2H-MoTe2:Re (P63/mmc, 12.5% Mo-site substitution, [Re] = 1.6×10²¹ cm⁻³), bulk layered crystal, periodic neutral dopants, undoped r2SCAN+rVV10 lattice, site symmetry mm2, no SOC by TASK on r2SCAN+rVV10 geometries (remark: not checked against measurements; another form is close in energy, and other methods may prefer it) → E_c(K) − E_CBM in the undoped host 0.027 eV, E_VBM − E_v(K) in the undoped host 0.038 eV, doping-induced change in the depth of the K valence valley below the VBM -0.082 eV
SiO2(101) (α-cristobalite, 4.9 single silanols/nm²), band of the rock of CH3 bonded to Si (mixed with the antisymmetric Si-C stretch of CH3 bonded to Si; the 2nd highest in wavenumber of 3 such; 2 modes per cell) at the reacting site before the step O-SiMe3* + Sn(NMe2)4 → O-Sn(NMe2)3* + SiMe3(NMe2) (earlier: SiMe3(NMe2) binds at O-H and loses NMe2 as HNMe2), computational cell 1.6 nm² in area by rev-vdW-DF2 (remark: not checked against measurements) → IR intensity per cell with the field normal to the surface 0.3 km/mol
thermal ALD cycle Mo(C6H6)2 → purge → SiCl4 → purge → H2 → purge for Mo5Si3 on the Si-terminated (110) surface of Mo5Si3, doses: 10 Pa for 2 s then 100 Pa for 10 s then 100 Pa for 10 s, with 5 s purges by a mean-field microkinetic model on RPBE//rev-vdW-DF2 (worse than guessing on published processes) (remark: this model missed its lab check; the model has no sink for the precursor's carbon, so any that stays limits growth; no growth of Mo5Si3; that may be false, as this functional puts deposition too far uphill) → net Mo GPC at 100 °C 0.00 atoms/nm², net Si GPC at 100 °C 0.00 atoms/nm², net Mo GPC at 200 °C 0.00 atoms/nm², net Si GPC at 200 °C 0.00 atoms/nm², net Mo GPC at 300 °C 0.00 atoms/nm², net Si GPC at 300 °C 0.00 atoms/nm²
zinc-blende GaP, point defect Nb_Ga, charge +2, atom: Ga with 4 P at 2.35 to 2.43 Å, 3.9 Å from the defect by r2SCAN meta-GGA → ground-state q_Bader(Ga) 0.80 e, defect-induced change in the Bader charge on gallium 0.00 e
amorphous InGaZnO4 with 6.9 OH per nm², band of the bend of OH bonded to two Zn (mixed with the bend of OH bonded to Ga; bend of OH bonded to Al and In; the higher in wavenumber of 2 such; one mode per cell) at the reacting site before the step O-H* + O-AlCl2* → (O)2AlCl* + HCl (earlier: AlCl3 monomer binds at O-H and loses Cl as HCl), 1.2 nm² cell by r2SCAN+rVV10 (remark: one small patch, and a learned potential made the glass; other bonds also changed, which the equation doesn't show) → relative contribution of the named vibration to the band 41 %
fluorite CaF2, Na_Ca–V_F pair, charge 0, atom: Na with 7 F at 2.28 to 2.40 Å, part of the defect by HSE06 ΔSCF on r2SCAN geometries (remark: such values missed their lab check, which had only other elements) → Na 1s core-level binding energy shift relative to substitutional Na on the Ca site in charge state -1 0.48 eV
Zn interstitial in a-Ga2O3, q = +2, cell-to-cell mean by r2SCAN meta-GGA (remark: a learned potential made the glass) → atoms-in-molecules charge of Zn at the migration TS 1.28 e, saddle-point net spin moment for migration 0.0 μB, d_min(Zn–X), X = any atom, migration saddle point 1.86 angstrom, strain energy of the amorphous host at the migration saddle point 4.19 eV
adsorbed RuF5 on Ru(0001) with preadsorbed Al at 13.8 atoms/nm², slab area 1.02 × 10⁻¹⁴ cm² per cell by optB88-vdW//rev-vdW-DF2 (remark: the same calculation in rev-vdW-DF2 missed its lab check on clean surfaces; an adsorbed state may be short-lived; it may split as it lands) → E_ads (negative if bound) -7.01 eV, adsorption energy difference from the bare surface (positive if weaker) -2.49 eV
Sn_3 on fully CH3-terminated Si(111) (one CH3 on each top Si atom), energetically preferred flat adsorption geometry by r2SCAN+rVV10 (remark: may include a change of the surface itself) → minimum Sn–Sn distance within the cluster 2.83 angstrom, minimum distance to surface H atoms 3.33 angstrom, q_B(cluster) 0.05 e, m_s of the cluster (Hirshfeld, net) 1.9 μB, cluster/support interaction energy with the isolated cluster kept at its adsorbed geometry (positive for attraction) 0.35 eV
amorphous In-Ga-Zn-O (In:Ga:Zn = 1:1:2), H atom (neighbours Zn at 1.64 Å (which has 3 O), Zn at 1.84 Å (4 O); nearest O at 2.31 and 2.56 Å) at an O vacancy with one H 3.6 Å away (charge 0; as H on metal; the missing O was bonded to 1 In, 1 Ga and 2 Zn; the metals nearest to the vacant site are In at 2.0 Å, In at 2.0 Å, Zn at 2.1 Å, Ga at 2.6 Å and Zn at 3.3 Å) by HSE06 on r2SCAN geometries (remark: a learned potential made the glass; it may ionize in a larger cell; this form is never the stable one in HSE06) → s-orbital spin population in the atom's PAW sphere 0.003 electrons
near-interface V_Ga, fully strained (pseudomorphic) Al0.5Ga0.5N on GaN(0001), 4.2 Å into the GaN from interface 2 (N-face (000-1) GaN against Al0.5Ga0.5N), site bonded to 4 N by HISS (remark: one site in one model; a metastable level in HSE06; the defect moves or rebonds away from this site; the same calculation in HSE06 missed its lab check) → ε(+3/+2) − E_VBM, GaN 1.41 eV
monoclinic P21/c ZrO2 with 12.5% cation-site Al doping and 3.12% of O sites vacant for charge compensation, on a (001) polar-phase template at +2% epitaxial strain, in its own energetically favored orientation, one Zr28Al4O62 quasirandom configuration by r2SCAN+rVV10 → V per cation 34.40 Å3, (σ_xx + σ_yy)/2 with z along the plane normal, tensile positive 0.7 GPa
hexagonal La2O3, clean (0001) surface, ordered monolayer of the sulfonic acid C6H6O3S (R-SO3H → RSO3* + H*, R = phenyl, H* on a surface anion), coverage 2.99 molecules nm⁻², 2 per surface cell by BEEF-vdW on rev-vdW-DF2 geometries (remark: not checked against measurements; includes a rearrangement of the surface) → ΔE_rxn per molecule (vs uncoated surface + gas, negative if favourable) -2.48 eV
rutile TiO2 (No. 136), point defect Tc_Ti, charge 0, spin 3/2, about D2h symmetry, nucleus: Ti with 6 O at 1.92 to 1.99 Å, 3.57 Å from the atom with the most spin, mean of 4 alike by HSE06 hybrid DFT (remark: hardly checked against measurements for such a metal) → A_iso(⁴⁷Ti) -0.86 MHz, dipolar hyperfine constant T for ⁴⁷Ti (A∥ = a_iso + 2T) -0.20 MHz
pristine (001) facet of m-HfO2, intact adsorbed InMe3, surface coverage 0.95 nm⁻² by r2SCAN on r2SCAN+rVV10 geometries (remark: the surface is metastable, as it has a lower form) → change in vacuum level on adsorption (after minus before) -0.65 eV
AlCl3(ads) → AlCl2(ads) + Cl(ads) on Al/Cu-terminated θ-CuAl2(101) by harmonic transition-state theory on rev-vdW-DF2 (remark: this method missed its lab check on barriers) → log10 of the forward rate coefficient in s⁻¹ at 200 °C 12.1, log10 of the forward rate coefficient in s⁻¹ at 300 °C 12.2, log10 of the forward rate coefficient in s⁻¹ at 400 °C 12.3, log10 of the site-normalized backward rate constant in s⁻¹ at unit coverages, 300 °C 12.1, log10 of the reactive sticking coefficient at 300 °C 0.0